Simulation summary

crystal & space group & case & method & density of states within about 0.2 eV of the Fermi level [states/eV per atom] \\
\hline
N2 Ta1 V1 & P-6m2 & at 12 GPa & LDA & 0.111 \\